Cd4Te2SeS [No. 82]; the study of doping limits (r2SCAN+rVV10, against HSE06's band edges); n-type pinning energy below the CBM -0.58 eV; p-type Fermi level limit above E_v -0.16 eV
Sn3Ge19Si4 [No. 1]; the study of doping limits (r2SCAN+rVV10, against HSE06's band edges); n-type pinning energy below the CBM -0.09 eV
Li7NbO6 [No. 146]; the study of doping limits (r2SCAN, against HSE06's band edges); n-type pinning energy below the CBM 0.89 eV; p-type Fermi level limit above E_v 2.24 eV
Sc2GeSe4 [No. 227]; the study of doping limits (r2SCAN+rVV10, against HSE06's band edges); n-type pinning energy below the CBM 1.10 eV; p-type Fermi level limit above E_v -0.35 eV; min(n-type doping limit below CBM, p-type doping limit above VBM) -0.35 eV
Tl2Ti2O5 [No. 12]; the study of doping limits (r2SCAN, against HSE06's band edges); n-type pinning energy below the CBM 0.66 eV
GeSb2Se4 [No. 160]; the study of doping limits (r2SCAN+rVV10, against HSE06's band edges); n-type pinning energy below the CBM 0.47 eV; p-type Fermi level limit above E_v 0.07 eV
K3BiS3 [No. 198]; the study of doping limits (r2SCAN, against HSE06's band edges); n-type pinning energy below the CBM 0.54 eV
MgZnS2 [No. 115]; the study of doping limits (r2SCAN, against HSE06's band edges); n-type pinning energy below the CBM 0.02 eV; p-type Fermi level limit above E_v 0.19 eV
Na2GaAlSe4 [No. 121]; the study of doping limits (r2SCAN, against HSE06's band edges); n-type pinning energy below the CBM 1.56 eV
KLiMgSiTe4 [No. 82]; the study of doping limits (r2SCAN, against HSE06's band edges); n-type pinning energy below the CBM 0.97 eV
SrCa2O3 [No. 164]; the study of doping limits (r2SCAN, against HSE06's band edges); n-type pinning energy below the CBM 0.11 eV; p-type Fermi level limit above E_v 0.09 eV
Na2ZrO3 [No. 12]; the study of doping limits (r2SCAN, against HSE06's band edges); n-type pinning energy below the CBM 0.57 eV
B3AsP2 [No. 36]; the study of doping limits (r2SCAN+rVV10, against HSE06's band edges); n-type pinning energy below the CBM -0.20 eV; p-type Fermi level limit above E_v -1.21 eV
Cd2SeS [No. 141]; the study of doping limits (r2SCAN+rVV10, against HSE06's band edges); n-type pinning energy below the CBM -1.04 eV
AgIn2AsSe2 [No. 119]; the study of doping limits (r2SCAN+rVV10, against HSE06's band edges); n-type pinning energy below the CBM -0.39 eV; p-type Fermi level limit above E_v 0.37 eV
Ge2S3 [Pnma]; the study of doping limits (r2SCAN+rVV10, against HSE06's band edges); n-type pinning energy below the CBM -0.26 eV
NaZnAs [No. 129]; the study of doping limits (r2SCAN, against HSE06's band edges); n-type pinning energy below the CBM 0.29 eV
Cs11TlBi4O12 [No. 146]; the study of doping limits (r2SCAN, against HSE06's band edges); n-type pinning energy below the CBM 1.05 eV
PtSbAs [No. 29]; the study of doping limits (r2SCAN+rVV10, against HSE06's band edges); n-type pinning energy below the CBM -1.04 eV
Zn3P2S8 [P-4n2]; the study of doping limits (r2SCAN, against HSE06's band edges); n-type pinning energy below the CBM 1.65 eV; p-type Fermi level limit above E_v 0.61 eV
ordered inverse spinel Mg2SnO4 [No. 91]; the study of doping limits (r2SCAN, against HSE06's band edges); n-type pinning energy below the CBM 0.12 eV
beta-Bi2O3; the study of doping limits (r2SCAN, against HSE06's band edges); n-type pinning energy below the CBM 0.02 eV
Sb2Te2S [No. 166]; the study of doping limits (r2SCAN+rVV10, against HSE06's band edges); n-type pinning energy below the CBM 0.04 eV; p-type Fermi level limit above E_v -0.37 eV
Ba3Cu2Sc2O5Te2 [No. 139]; the study of doping limits (r2SCAN, against HSE06's band edges); n-type pinning energy below the CBM 1.90 eV
La3ScO6 [No. 148]; the study of doping limits (r2SCAN, against HSE06's band edges); n-type pinning energy below the CBM 0.26 eV; p-type Fermi level limit above E_v 0.89 eV
BSe [R3m]; the study of doping limits (r2SCAN+rVV10, against HSE06's band edges); n-type pinning energy below the CBM -0.25 eV; max(n-type doping limit below CBM, p-type doping limit above VBM) -0.25 eV
CsLa2SbTe2 [P-3m1]; the study of doping limits (r2SCAN+rVV10, against HSE06's band edges); n-type pinning energy below the CBM -0.58 eV
CaCd3S4 [No. 31]; the study of doping limits (r2SCAN+rVV10, against HSE06's band edges); n-type pinning energy below the CBM -0.10 eV
TbIrSe3 [No. 63]; the study of doping limits (r2SCAN+rVV10, against HSE06's band edges); n-type pinning energy below the CBM -0.20 eV; p-type Fermi level limit above E_v -0.90 eV
NaGaSe2 [No. 140]; the study of doping limits (r2SCAN+rVV10, against HSE06's band edges); n-type pinning energy below the CBM 1.12 eV
RuSi2 [Cmce]; the study of doping limits (r2SCAN, against HSE06's band edges); n-type pinning energy below the CBM 0.13 eV; p-type Fermi level limit above E_v -0.69 eV
Tl3ScIn2Se6 [No. 12]; the study of doping limits (r2SCAN+rVV10, against HSE06's band edges); n-type pinning energy below the CBM -0.38 eV